With r²SCAN, we obtain for Co$_{4}$Pd$_{3}$Pt (R-3m, no. 166) a largest atomic moment of 2.15 μB, a magnetisation of 0.99 T, a size of the spin polarisation at Fermi level of 74 % and a lead of parallel spins over the best other order of 64 meV per magnetic atom. With r²SCAN, we obtain for LiEuSb (P6$_{3}$/mmc, no. 194) a formation energy of -1.1 eV/atom. Calculations on Rb$_{2}$NaCoO$_{4}$ (I-42m, no. 121) with GGA-PBE yield a volume of 20 Å³/atom. With r2SCAN+U, we obtain for K2Cr3F9 (Cmmm) a magnetisation of 0.64 T, a size of the spin polarisation at Fermi level of 100 % and a lead of parallel spins over the best other order of 5.9 meV per magnetic atom.